DFT results

| Formula | Symmetry | System | Method | Result |
|---|---|---|---|---|
| Zr$_3$Ta$_3$Al$_2$C$_4$ | P3m1 | - | r²SCAN | heat of formation -0.78 eV per atom |
| PbGe3Se4 | Pm | +1.5% biaxial strain in the (001) plane | r2SCAN+rVV10 | lattice parameter a 4.599 angstrom; lattice parameter b 3.976 angstrom; lattice parameter c 11.13 angstrom; ρ 6.043 g/cm^3; mean NN distance 2.591 angstrom; shortest center-to-vertex distance in the Pb coordination polyhedron 2.869 angstrom |
| Cu$_2$FeSnS$_4$ | Fmm2 | +1.5% uniaxial strain along [100], other dimensions held | PBEsol | net magnetic moment μ 0.00 μB per atom |
| Mo$_2$Re | Fmmm | -1% biaxial strain in the (001) plane | PBEsol | lattice parameter a 3.070 angstrom; lattice parameter b 4.363 angstrom; lattice parameter c 13.35 angstrom; ρ 14.05 g/cm^3; mean NN distance 2.667 angstrom; shortest center-to-vertex distance in the Mo coordination polyhedron 2.667 angstrom |
| zinc blende ZnS | F$\bar{4}$3m | -3.6% biaxial strain in the (001) plane, other dimensions held | Stillinger-Weber (force field) | lowest optical phonon frequency at Γ (imaginary shown as negative) 503.3 cm⁻¹ |
| TaW$_3$Si$_8$ | I4/mmm | - | MACE-MPA-0 (machine-learned potential) | cell volume per atom 13.7 Å³/atom |
| GaB$_3$N$_3$P | P$\bar{6}$m2 | on the lattice of AlB3N3P | rev-vdW-DF2 | calculated energy gap 0.00 eV |
| CdSeMoO$_6$ | - | two-dimensional crystal, -1.5% biaxial strain in its plane | WC | orientationally averaged effective hole mass (harmonic average) 2.215 m₀; energy relative to the unstrained structure 2.799 meV per atom; average in-plane stress (tensile positive) -2.049 N/m |